First-principles data

clean Ru(0001) surface, tricarbonyl(trimethylenemethane)ruthenium adsorbed on a full inhibitor layer of trichloro(propyl)silane (bound by Si(nPr)Cl3 → SiC3H7Cl* + 2 Cl*; 1.3 per nm²), 1.57 nm² cell by optB88-vdW//r²SCAN+rVV10 (remark: not checked against measurements; the inhibitors move aside, over an unknown barrier) -> energy change on adsorption of the intact molecule (negative if bound) -1.16 eV
ScBr$_3$* + Al* → AlBr* + ScBr$_2$* on Al$_3$Sc(111) (mixed Al/Sc termination) by rev-vdW-DF2 -> TS Sc···Br distance (bond cleavage) 4.57 Å, Br-Al bond length in the transition state (forming bond) 2.36 Å, absolute value of the transition-state imaginary frequency, frozen slab 28 cm^-1, q$_{ads}$(TS), net Bader charge -0.24 e, ZPE correction to E$_a$,fwd 0.00 eV
a free-standing (110) film of 8 cation layers cut from polar orthorhombic (Pca21) ZrO2, polar axis c, at -1.5% biaxial strain, bare by r²SCAN+rVV10 (remark: not checked against measurements; the k-mesh can miss a band edge) -> ionisation energy (mean of both faces) 5.67 eV, electron affinity referenced to the mean vacuum level of the two surfaces 1.78 eV, theoretical electronic band gap (counting any surface states) 3.89 eV
gas-phase reaction Ti(MeCp)(OtBu)3 → Ti(MeCp)(OtBu)2 + OtBu by a collision-limit estimate on ωB97M(2)//PBE0-D3(BJ) (remark: not checked against measurements) -> log10 k$_∞$ (s⁻¹), upper bound, 200 °C -20.1, log10 k$_∞$ (s⁻¹), upper bound, 300 °C -12.9, log10 k$_∞$ (s⁻¹), upper bound, 400 °C -7.8
an isolated pair of neutral Mg and Ti atoms, lowest electronic state found, relative to the separate atoms by scalar-relativistic PBE0 (remark: not checked against measurements) -> E$_{int}$ at R = 0.15 Å 9349.8 eV, E$_{int}$ at R = 0.2 Å 5350.7 eV, E$_{int}$ at R = 0.25 Å 3357.6 eV, E$_{int}$ at R = 0.3 Å 2277.8 eV, E$_{int}$ at R = 0.35 Å 1623.7 eV, E$_{int}$ at R = 0.4 Å 1141.2 eV
F on O's site in amorphous In-Ga-Zn oxide (In:Ga:Zn = 5:1:3), at an O site originally bonded to Zn at 1.91 Å, Zn at 1.98 Å, In at 2.29 Å, In at 2.50 Å, Fermi level at the conduction band minimum, against ½F2 and ½O2 by HSE06 (remark: a learned potential made the glass; not checked against measurements; one site in one model; includes a lasting rearrangement of the glass) -> charged-state formation energy (q = +1) -1.93 eV
one Rh atom on a free-standing trigonal-prismatic (1H) MoTe$_2$ monolayer lacking one Te atom in the upper face and the Te atom directly beneath it by r²SCAN+rVV10 (remark: not checked against measurements; a trap on the path costs more to leave; leaving the opening costs more) -> penetration barrier through the sheet from the landing site 0.18 eV
asymmetric Σ11 CSL [1$\bar{1}$0] tilt boundary joining the (995) and ($\bar{3}$ $\bar{3}$ 13) planes of two fcc aluminum grains by PBEsol (remark: the same calculation in r2SCAN missed its lab check; a lower structure may exist) -> excess energy of the grain boundary per unit area 0.435 J/m2
α-germanium telluride, Sn replacing Te, with the pure elements as reservoirs by rev-vdW-DF2 with HSE06 band edges (remark: not checked against measurements) -> formation energy with the Fermi level at midgap 0.77 eV, ground-state defect charge for E$_F$ − E$_V$ = E$_g$/2 -2 e
InGaZnO$_4$ with an amorphous structure, 12 non-hydroxyl O atoms (those within 4 Å of the defect) at interstitial H (charge -1; as a hydroxyl; nearest metals Ga at 2.5 Å, Ga at 2.5 Å, Ga at 2.8 Å, Ga at 2.9 Å and In at 3.0 Å) by r²SCAN (remark: not checked against measurements; a learned potential made the glass; metals trap two of the electrons, and in HSE06 such forms are almost never as stable as charge +1; includes a lasting rearrangement of the glass; without the cell's charged background, about 0.2 eV higher per unit of positive charge) -> mean initial-state chemical shift in O 1s binding energy with respect to the same sites in the defect-free host -0.20 eV
4H-silicon carbide (#186), complex of F replacing C and a vacant C site, 4H polytype, charge +2, spin 1/2, on the quasi-cubic site of C and the quasi-cubic site of C, about C1 symmetry, nucleus: C with 4 Si at 1.87 to 2.04 Å, 3.4 Å from the atom with the most spin, mean of 2 alike by r²SCAN on HSE06 geometries (remark: in a test radical the isotropic part was over 25% off the all-electron value) -> isotropic ¹³C hyperfine coupling constant 39.5 MHz, dipolar part of the ¹³C hyperfine interaction, (A∥ − A$_{iso}$)/2 4.29 MHz
SiClCH₃* → CH₃* + SiCl* on Si-terminated NbSi₂(101̄2) by harmonic transition-state theory on r²SCAN+rVV10//rev-vdW-DF2 (remark: the same calculation in rev-vdW-DF2 missed its lab check on barriers; the surface itself rearranges) -> log10 of the forward rate constant in s⁻¹ at 200 °C 1.6, log10 of the forward rate constant in s⁻¹ at 300 °C 3.4, log10 of the forward rate constant in s⁻¹ at 400 °C 4.7, log10 of the reverse reaction rate per site in s⁻¹ at unit coverages and 300 °C -1.0
IrAl (Pm-3m), off-center N on Ir's site by r²SCAN + defect scattering theory (remark: not checked against measurements; may not be converged with the cell's size; spin-orbit coupling would change it) -> residual resistivity per atomic percent in the dilute limit 18.7 μΩ cm per at.%
amorphous Ga-Zn-O with Ga:Zn = 5:1, O atom (bonded to 2 Ga and 1 Zn; 3.90 Å from the defect) at an O vacancy holding one H (charge +1; as H on metal; the missing O was bonded to 3 Ga; nearest metals Ga at 1.8 Å, Ga at 2.2 Å, Ga at 2.4 Å, Ga at 3.3 Å and Ga at 3.5 Å) by LAK on r²SCAN geometries (remark: such values missed their lab check; a learned potential made the glass; the sign means little, as η is near 1) -> ¹⁷O quadrupolar coupling constant C_Q -4.75 MHz
pristine RuAl(110), surface Al atom (bonded to 6 Ru and 2 Al, and to O of the adsorbate; 0.2 Å above the adsorbate-free surface's top heavy atom) beside reacted AlMe2(OiPr) (split into C4H10AlO (on Al and Ru) and CH3 (on Ru)), coverage 1.00 per nm² by r²SCAN ΔSCF on r²SCAN+rVV10 geometries (remark: its lab check passed, but had no case like this; its calibration, in a metal, may not carry over; other products may be lower) -> Al 2p3/2 BE (vs. E$_F$, one-point calibration to experiment) 72.33 eV
m-hafnium oxide, complex of interstitial N and interstitial N, charge +1, spin 1/2, about C1 symmetry, nucleus: Hf with 7 O at 2.08 to 2.30 Å and 1 N at 2.39 Å, 3.27 Å from the atom with the most spin by r²SCAN on HSE06 geometries (remark: this charge is never the stable one) -> local spin population from Voronoi analysis 0.018 electrons
dried a-SiO$_2$ substrate with strained Si exposed at the surface and free OH at 1.4 groups/nm², MoOCl4 adsorbed, 1.45 nm² cell by transition-state theory on r²SCAN+rVV10 (remark: not checked against measurements; one patch of a glass that a learned potential made; the slab has a lower form) -> k$_B$ T² d ln k$_{des}$/dT for molecular desorption at 250 °C 0.77 eV, log₁₀ of the Arrhenius prefactor for desorption of the intact molecule, in s⁻¹, at 250 °C 17.5, log10 of the first-order rate constant for molecular desorption in s⁻¹ at 150 °C 8.3, log10 of the first-order rate constant for molecular desorption in s⁻¹ at 250 °C 10.0, log10 of the first-order rate constant for molecular desorption in s⁻¹ at 350 °C 11.2, log10 of the first-order rate constant for molecular desorption in s⁻¹ at 450 °C 12.0
a-SiC:H (42 at.% H, Si$_{40}$C$_{44}$H$_{60}$), reaction Si-Si + H2 → Si-H + H-Si of one molecule with one Si-Si bond, at one 2.41 Å bond picked as typical, with the attacked Si bonded to 3 C and 1 Si, and the leaving Si to 3 C and 1 Si at angles of 100°, 104° and 118° to the bond by r²SCAN+rVV10 (remark: this method missed its lab check on reaction energies; the glass is a bond-switching model) -> product-state energy with the free molecule plus empty glass as the zero of energy (negative = more stable) 0.24 eV
Nb$_4$N$_3$ (#139), Co diffusing by the vacancy mechanism, on Nb's site, paired with a vacancy of Nb, rich limits set by the pure elements or spontaneous vacancies, ignoring other compounds by RPBE on r²SCAN geometries (remark: the same calculation in r2SCAN missed its lab check; a lower path may be missing; diffusion in real samples may be far faster) -> diffusion activation energy at the equilibrium vacancy concentration under Nb-rich conditions 4.23 eV, diffusion activation energy at the equilibrium vacancy concentration under N-rich conditions 2.86 eV
dissociative electron ionisation of an isolated WCl$_5$(OH) molecule giving neutral WCl$_4$(OH), Cl⁺ and 2 outgoing electrons by PBE0-D3(BJ)//ωB97X-D3(BJ) (remark: not checked against measurements) -> thermodynamic threshold energy at 0 K 15.13 eV
gas-phase reaction Hf(OMe)4(C2H4) → Hf(OMe)4 + C2H4 by ωB97M-V//PBE0-D3(BJ) (remark: not checked against measurements; a ligand is only loosely held) -> bond dissociation enthalpy at 298 K 11.5 kJ mol⁻¹, ΔG (298 K, 1 bar) -19 kJ mol⁻¹, ΔG (500 K, 1 bar) -44 kJ mol⁻¹, ΔG (700 K, 1 bar) -68 kJ mol⁻¹
Mo(NH)Cl* dissociation to Mo(NH)* and Cl* on the Mo/N termination of β-Mo$_2$N(001) by rev-vdW-DF2 (remark: this method puts whole depositions too far uphill; the program warned about an electronic state) -> reaction energy for separately adsorbed reactants and products 0.87 eV
amorphous In-Ga-O with In:Ga = 3:1, In atom (bonded to 5 O; to 6 O without the defect; 2.55 Å from the defect) at an O vacancy holding one H (charge -1; as H on metal; the missing O was bonded to 3 In and 1 Ga; nearest metals In at 2.0 Å, Ga at 2.1 Å, In at 2.5 Å, In at 3.3 Å and In at 3.6 Å) by HSE06 on r²SCAN geometries (remark: such values missed their lab check, which had only other elements; a learned potential made the glass; it may ionize in a larger cell; metals trap two of the electrons, and in HSE06 such forms are almost never as stable as charge +1; includes a lasting rearrangement of the glass) -> QCC C_Q for In-115 217 MHz
2H-molybdenum diselenide (#194), interstitial Ru by G₀W₀@r²SCAN + r²SCAN+rVV10 relaxation energies (remark: a lower state may be missing; less sure for a partly filled d or f shell; a charge may not be stable; not converged with the cell's size; not checked against measurements) -> (1-/2-) CTL above the VBM 1.18 eV